Simulation summary

With rev-vdW-DF2, we obtain for Ge₂SnCl₄F₄ (space group #12) an energy of mixing ΔE_mix (reference states: Ge₂SnF₈ and Ge₂SnCl₈, both in space group C2/m) of 10.54 meV/atom.